DFT results

Compound & System & Theory & Remark & Initial-state O 1s binding-energy shift (relative to its element's mean in the defect-free film) [eV] & Initial-state O 1s binding-energy shift (relative to the same atom without the defect) [eV] \\
\hline
low-density non-crystalline InGaZnO$_{4}$ (mass density 4.75 g/cm³) & O atom (bonded to 2 In and 2 Zn; to 1 In and 2 Zn without the defect; 3.78 Å from the defect) at interstitial H (charge -1; as a hydroxyl; nearest metals Ga at 2.5 Å, Zn at 2.7 Å, In at 2.8 Å, In at 3.1 Å and In at 3.1 Å) & DFT (r2SCAN) & not checked against measurements; a learned potential made the glass; metals trap two of the electrons, and in HSE06 such forms are almost never as stable as charge +1; includes a lasting rearrangement of the glass; without the cell's charged background, about 0.2 eV higher per unit of positive charge; with the core hole its sign may differ & 0.04 & 0.27 \\
a-InGaZnO (In:Ga:Zn = 1:1:2) & O atom (bonded to 1 In and 2 Zn; to 1 In and 3 Zn without the defect; 3.14 Å from the defect) at an O vacancy holding one H (charge +1; as H on metal; the missing O was bonded to 2 In and 2 Zn; nearest metals Zn at 1.8 Å, In at 2.1 Å, In at 2.3 Å, Zn at 2.5 Å and In at 3.1 Å) & DFT (r2SCAN) & not checked against measurements; a learned potential made the glass; without the cell's charged background, about 0.2 eV higher per unit of positive charge; with the core hole its sign may differ & -0.07 & -0.41 \\
amorphous In-Ga-Zn oxide (In:Ga:Zn = 5:1:3) & O atom (bonded to 2 In and 2 Zn; 3.03 Å from the defect) at an O vacancy (charge +2; the missing O was bonded to 2 In, 1 Ga and 1 Zn; nearest metals In at 2.3 Å, In at 2.3 Å, Zn at 2.5 Å, Ga at 2.9 Å and In at 3.3 Å) & DFT (r2SCAN) & not checked against measurements; a learned potential made the glass; the structure isn't a minimum in HSE06; includes a lasting rearrangement of the glass; without the cell's charged background, about 0.2 eV higher per unit of positive charge; with the core hole its sign may differ & -0.07 & 0.12 \\
amorphous Ga$_{2}$O$_{3}$ & O atom (bonded to 4 Ga; to 3 Ga without the defect; 2.13 Å from the defect) at an O vacancy (charge +2; the missing O was bonded to 3 Ga; nearest metals Ga at 1.8 Å, Ga at 2.2 Å, Ga at 2.4 Å, Ga at 2.4 Å and Ga at 3.2 Å) & DFT (r2SCAN) & not checked against measurements; a learned potential made the glass; includes a lasting rearrangement of the glass; without the cell's charged background, about 0.2 eV higher per unit of positive charge; with the core hole its sign may differ & 0.62 & 0.55 \\